Calculated properties

formula, symmetry, functional, electronic density of states near the Fermi level (within about 0.4 eV) [states/eV per atom]
ZrTa2W8, No. 12, HSE, 0.425